At the optB88-vdW level, WReS4 in Pm, monoclinic shows a volume of 18.8 Å³/atom.
According to PET-OMat-S (machine-learned potential), Fe2PI in P-6m2, hexagonal has a bulk modulus of 54 GPa.
At the LDA+U level, CrSO6 in P4mm, tetragonal shows a density of states within about 0.2 eV of the Fermi level of 0.187 states/eV per atom.
According to PBE+D3(BJ), WVS2Se2 in P-6m2, hexagonal has a volume of 18.3 Å³/atom.
At the PET-OMat-S (machine-learned potential) level, Mn2FePtNi4 in Pmm2, orthorhombic shows a bulk modulus of 132 GPa.
According to r2SCAN meta-GGA, ZrTi6N7 in C2/m (+1.6% biaxial strain in the (001) plane) has a longest distance from Ti to its first shell of neighbours of 2.246 Å and a strain normal to the (001) plane of -0.979 %.
At the DFT (PBE) level, ZrTiSi2 in Pmc21, orthorhombic shows a volume of 16.5 Å³/atom.
At the DFT (PBE) level, Co3Ni5B4 in Amm2, orthorhombic (-3% (001) biaxial strain) shows a volume of 8.4 Å³/atom.
At the GFN1-xTB (tight binding) level, Ge3Si in R3m (-1.5% biaxial strain in the (0001) plane) shows an energy relative to the unstrained cell of 5.136 meV/atom and a mean in-plane stress, positive in tension of -2.349 GPa.
At the r2SCAN meta-GGA level, Y2Zr2O7 in Fd-3m, cubic (-2.4% (001) biaxial strain) shows an energy relative to the unstrained cell of 17.36 meV/atom and a mean in-plane stress, positive in tension of -9.113 GPa.
At the DFT (PBEsol) level, NbRu in P4/mmm (at 20 GPa) shows a mean Fermi velocity of 5.005 10⁵ m/s.
According to WC, HfMo2N3 in P63/mmc (remark: doubtful: it includes the strain energy of another functional's geometry) has an energy relative to the P-3m1 order of -3.911 meV/atom.
At the PBE+D3(BJ) level, Al4TeSe2S in P3m1, trigonal (-1.5% (0001) biaxial strain) shows a strain normal to the (0001) plane of 0.824 %.
According to PET-OMat-S (machine-learned potential), NbMoCo6 in P-6m2, hexagonal has a lowest optical phonon at the zone centre (negative if imaginary) of 123.9 cm⁻¹.
At the WC level, a sheet of SnGeSSe (+2% uniaxial strain along a shortest lattice vector) shows an electron effective mass of 0.16 m_e.
According to MACE-MPA-0 (machine-learned potential), GeZn6O7 in C2/m, monoclinic has a volume of 10.7 Å³/atom.